With RPBE on rescaled r2SCAN geometries, we obtain for a substrate-free layer, 2.99 nm thick, parallel to the (0001) plane of hexagonal ruthenium (P6₃/mmc) (14 atomic layers thick, [11̄00] transport direction, T = 300 K) (remark: not checked against measurements) a conductance per unit width in the ballistic limit (Fermi energy shifted by -0.2 eV) of 55.2 G₀/nm, a conductance per unit width in the ballistic limit (Fermi energy shifted by -0.1 eV) of 54.6 G₀/nm, a conductance per unit width in the ballistic limit (Fermi energy shifted by +0.1 eV) of 57.0 G₀/nm and a conductance per unit width in the ballistic limit (Fermi energy shifted by +0.2 eV) of 56.5 G₀/nm.

With r2SCAN+rVV10, we obtain for a Zn atom (in C2H7HfO3Zn; bonded to 2 O and C) of the adsorbed product of the step Hf-O-H* + ZnEt2 → Hf-O-ZnEt* + C2H6 (earlier: HfCl4 binds at O-H and loses Cl as HCl, then H2O replaces the grafted group's Cl with OH, releasing HCl (three times)) on low-cristobalite SiO₂ (101) facet terminated by single silanols at 4.9/nm² (0.61 nm⁻² coverage) (remark: the product may have lower forms) a smallest bond length d(Zn–O) of 1.86 Å, a largest bonded Zn–O distance of 2.27 Å, a zinc–carbon bond length of 1.92 Å and a height along the surface normal, measured from the adsorbate-free slab's topmost heavy atom of 1.9 Å.

Calculations on a single F-for-O substitution in a low-density model of amorphous InGaZnO₄ at 4.75 g/cm³ (on a host O site, original nearest neighbours Ga (1.86 Å), Ga (1.89 Å) and In (2.23 Å)) with HISS (remark: a learned potential made the glass; not checked against measurements; one site in one model) yield a ΔE_rxn of O vacancy filling (½F₂ reference, charge 0 → +1, E_F = E_C, negative when favored) of -4.61 eV and a ΔE_rxn of O vacancy filling (½F₂ reference, charge +2 → +1, E_F = E_C, negative when favored) of -5.51 eV.

With RPBE//r2SCAN+rVV10, we obtain for the removal of one surface atom as SiBr4(g) on initially clean NiSi(010) (Pnma setting, b the shortest axis) after adsorption of 10.6 Br/nm² (in-plane supercell area: 1.13 nm2) (remark: not checked against measurements; a rebuilt layer, which a real surface needn't reach; an upper bound; the starting surface has a lower form) a removal energy at the easiest site found, with any ligands taken from the surface of -0.54 eV.

With detailed balance with unit sticking on rev-vdW-DF2, we obtain for Al(C₂H₅)Cl₂ adsorbed on the Al-terminated RuAl(100) surface (remark: this method missed its lab check on binding energies) a log₁₀ of the desorption rate coefficient in s⁻¹ at 200 °C of -5.4, a log₁₀ of the desorption rate coefficient in s⁻¹ at 300 °C of -1.4 and a log₁₀ of the desorption rate coefficient in s⁻¹ at 400 °C of 1.5.

Calculations on Si_{Ti} in hexagonal pentatitanium trisilicide (P6₃/mcm) (crystallographic position 6g, occupied by Ti in the ideal crystal) with RPBE + dilute-defect thermodynamics (remark: not checked against measurements) yield an effective defect formation energy in the stoichiometric compound at low temperature of 4.02 eV.

Calculations on the intermediate in the aqueous cleavage of the Si-H bond of Si(SiH3)3-H (a cluster model of silicon) by H2F3⁻ (3 further explicit waters, etchant at 1 mol/L, associative path; at this point: adduct) with B3LYP-D4/C-PCM yield a Si–H(leaving group) distance of 1.491 Å, a silicon–fluorine distance in the new bond of 1.951 Å and an angle between the newly formed bond and the leaving-group bond of 85 deg.

Calculations on gaseous TaCl5(SMe2)⁺ (doublet, in loosely held pieces, cation of: pentachloro(dimethyl sulfide)tantalum) with ωB97X-D3(BJ) (remark: DFT may falsely share the charge between the ion's pieces) yield a smallest Ta–Cl separation of 2.239 Å and a Ta-S internuclear distance of 4.018 Å.

With RPBE on rescaled PBEsol geometries, we obtain for a substrate-free layer, 1.2 nm thick, parallel to the (110) plane of cubic cobalt aluminide (Pm3̄m) (6 atomic planes, ordered array of 8.9 N adatoms per nm² on the upper surface) a Fermi-level DOS normalized per conductor atom of 0.494 states/(eV atom).

Calculations on the pristine monoclinic HfO₂(1̄11) slab after adding 1.5 HF per nm² as adsorbate (in-plane supercell area: 1.31 nm2) with HSE06//r2SCAN+rVV10 yield a vacuum-level shift ΔE_vac from the unmodified surface, with the slab-interior potential as reference of -0.01 eV.

With r2SCAN+rVV10, we obtain for the reaction Mo* + 2 Hacac(g) → Mo(acac)2(g) + H2(g) at the added Mo atom (originally bonded to 4 Mo) on Mo(110) with an adatom (1.75 nm² cell) (remark: not checked against measurements) an overall reaction energy, normalised to the number of atoms removed of 0.43 eV.

Calculations on an O atom (neighbours In at 2.12 Å (which has 6 O), In at 2.19 Å (6 O), In at 2.22 Å (6 O), In at 2.30 Å (6 O); 2.67 Å from the defect) at interstitial H (charge -1; as H on metal; nearest metals In at 1.8 Å, In at 2.0 Å, In at 2.2 Å, In at 3.0 Å and In at 3.4 Å) in amorphous-phase In₂O₃ with HSE06 ΔSCF on r2SCAN geometries (remark: not checked against measurements; a learned potential made the glass; usually not the lowest form at this charge; includes a lasting rearrangement of the glass; without the cell's charged background, about 0.2 eV higher per unit of positive charge) yield an O 1s BE shift vs. mean O BE of the defect-free film of -0.18 eV.

With HSE06-D3(BJ)//r2SCAN+rVV10, we obtain for the reaction B(CH3)3(g) → B(CH3)2* + CH3* (dissociative adsorption) at the two atoms of one dimer (bare Si and bare Si) on otherwise passivated Si(001)-(2×1):H surface (computational cell spanning 2.36 nm^2) (remark: not checked against measurements) a pre-reaction adsorption energy (negative = energetically favorable) of -0.49 eV and a product energy relative to the isolated reactants of -2.29 eV.

Calculations on the gas-phase dissociative ionization e⁻ + GeH2Me2 → GeHMe2 + H⁺ + 2 e⁻ with B2GP-PLYP-D3(BJ)//ωB97X-D3(BJ) (remark: not checked against measurements) yield a thermodynamic threshold energy at 0 K of 17.13 eV.

With ωB97X-D3(BJ), we obtain for the transition state for the gas-phase addition reaction MoOCl₄ + H₂ → MoH(OH)Cl₄ (singlet-state reaction) a length of the breaking H–H bond of 1.06 Å, a Mayer bond order of the breaking H-H bond of 0.30, a Mo-H distance (forming bond) of 1.76 Å, a forming-bond Mo-H Mayer BO of 0.62, a H-O distance (forming bond) of 1.25 Å and a forming-bond H-O Mayer BO of 0.39.

Calculations on the gas-phase dissociative electron attachment e⁻ + SbPhCl2 → SbCl2⁻ + Ph with ωB97M-V//ωB97X-D3(BJ) (remark: not checked against measurements; a ground state's spin is unsure) yield a thermodynamic threshold energy at 0 K of 1.04 eV.

With LDA, we obtain for the tetragonal (P42/nmc) phase of ZrO₂ doped with Gd on 18.8% of cation sites, with 4.69% of the O sites vacant for charge compensation (no applied stress, one SQS realization with cell contents Zr₂₆Gd₆O₆₁) (remark: the same calculation in r2SCAN+rVV10 missed its lab check; the polar phase is strongly distorted; a more distorted form of the stress-free polar phase is lower; nearer to cubic than to tetragonal) an E − E_Pca2_1 of -87.2 meV per formula unit.

Calculations on wurtzite AlN with Zn on 8.33% of the cation sites and Si on 8.33% of the cation sites ((0001) film at +3% biaxial strain, one quasi-random Al40Zn4Si4N48 cell) with r2SCAN+rVV10 (remark: not checked against measurements) yield a longitudinal acoustic velocity along c (open circuit) of 10.00 km/s.

With rev-vdW-DF2, we obtain for *AlF₃ → *AlF₂ + *F over W(110) (remark: this method missed its lab check) an activation energy from the adsorbed reactant of 0.58 eV and an apparent activation energy relative to the gas-phase reactant of -1.39 eV.

Calculations on gaseous Sc(OH) (name: hydroxoscandium) with r2SCAN-D4//ωB97X-D3(BJ) (remark: not checked against measurements) yield an IP_ad of 6.13 eV, an EA_v of 0.43 eV, an adiabatic electron affinity (EA_a) of 0.53 eV and a VDE of the anion of 0.63 eV.

Calculations on wurtzite AlN with 16.7% Gd on the cation sublattice ((0001) film, -2% epitaxial strain, one Al₄₀Gd₈N₄₈ SQS supercell, single-domain state) with r2SCAN (remark: not checked against measurements) yield an elastic constant C11 of 335 GPa, an elastic constant C12 of 155 GPa, an elastic constant C13 of 119 GPa, an elastic constant C33 of 336 GPa and an elastic constant C44 of 82 GPa.

With r2SCAN+rVV10, we obtain for the band of the N-H stretch of weakly hydrogen-bonded NH bonded to Al and Si (one mode per cell) at the reacting site after the step N-H* + SiMe3(NMe2) → N-SiMe3* + HNMe2 on AlN(10-10), with one NH2 on each top Al and one H on each top N (0.9 nm² cell) (remark: the product may have lower forms) a d_avg of the bonds involved in the stretching mode of 1.022 Å, a Cartesian IFC between the bonded atoms in the bond direction of 38.3 eV/Å² and a d(H···N) of 2.33 Å.

With optB88-vdW//rev-vdW-DF2, we obtain for the reaction Ni(tmeda)* → Ni* + tmeda* on Si-terminated NiSi2(111) (tmeda: tetramethylethylenediamine) (remark: the same calculation in rev-vdW-DF2 missed its lab check) an activation energy from the adsorbed reactant of 0.46 eV.

Calculations on Co(CO)(NO)(N₂) → Co(NO)(N₂) + CO (gas phase) with ωB97M-V//ωB97X-D3(BJ) (remark: not checked against measurements; spin-contaminated) yield a D_0 of 1.28 eV.

Calculations on the Sr₃Zr₂O₇ member of the Ruddlesden-Popper homologous series (unstressed polar Cmc2₁ phase, ideal Ruddlesden-Popper axes with a ≤ b) with PBEsol on r2SCAN+rVV10 geometries (remark: not checked against measurements) yield a mean Born dynamical charge of strontium in the a direction of 2.41 e, an average Born effective charge of Sr along the b axis of 2.41 e, a mean strontium Born dynamical charge along c of 2.61 e, a mean Born dynamical charge of zirconium in the a direction of 5.85 e, an average Born effective charge of Zr along the b axis of 5.85 e and a mean zirconium Born dynamical charge along c of 5.34 e.

With B2GP-PLYP-D3(BJ)//ωB97X-D3(BJ), we obtain for gaseous ZrCl(OMe) (name: chloro(methoxo)zirconium) (remark: not checked against measurements) a VDE of the anion of 1.07 eV.

Calculations on the reaction CH3N* → CH3* + N* on Si-terminated C54-TiSi2(111) with harmonic transition-state theory on rev-vdW-DF2 (remark: this method missed its lab check on barriers; a lower minimum than the products' lies just after the saddle) yield a log₁₀(k_−1/s⁻¹), reverse step, per site with θ = 1 for each reacting adsorbate, T = 300 °C of -3.4.

Calculations on one H2O molecule in hydrogenated amorphous carbon (a-C:H) with 36% H (modelled as C96H54) (at one cell's bottleneck, in a ring of 28 C atoms, centred 1.41 Å from the nearest atom of the undisturbed glass, closest contact H to C 1.91 Å) with PBE0-D3(BJ) on r2SCAN+rVV10 geometries (remark: not checked against measurements; the glass is a bond-switching model; for the intact gas, which may also react with the glass) yield an activation energy of permeability (peak of the lowest-barrier path across the glass, gas-phase reference) of 0.99 eV and an E_a for diffusion (highest transition state on the easiest route through the glass vs. the most stable site) of 1.36 eV.

With B3LYP-D4/C-PCM with no outer waters, we obtain for aqueous [Cu(H2O)6]³⁺ (octahedral, triplet) a Cu–O_w bond distance of 2.000 Å.

Calculations on a Ga atom (bonded to 4 O; 3.93 Å from the defect) at an O vacancy holding two H (charge 0; as two H on metals; the missing O was bonded to 1 Ga and 3 Zn; nearest metals Zn at 1.6 Å, Ga at 1.9 Å, Zn at 1.9 Å, Zn at 3.0 Å and Zn at 3.2 Å) in gallium zinc oxide (amorphous, 1 Ga per 2 Zn) with LAK on r2SCAN geometries (remark: such values missed their lab check; a learned potential made the glass) yield a quadrupole interaction constant C_Q of the ⁷¹Ga nucleus of 30.2 MHz.

With B2GP-PLYP-D3(BJ)//ωB97X-D3(BJ), we obtain for gaseous MoBr(CO)2 (name: bromodicarbonylmolybdenum) (remark: not checked against measurements; a ground state's spin is unsure) an IE_v of 8.47 eV, an IP_ad of 7.78 eV, an EA_v of 2.34 eV and an adiabatic electron affinity (EA_a) of 2.74 eV.

With HSE06, we obtain for the C_{Al}–Hᵢ pair in α-aluminum oxide (charge +1, spin 1/2, about C1 symmetry, nucleus: O with 1 C at 1.39 Å and 3 Al at 1.95 to 2.22 Å, 1.39 Å from the atom with the most spin) (remark: this charge is never the stable one) an atomic p spin population ρ_p (PAW sphere) of 0.044 electrons.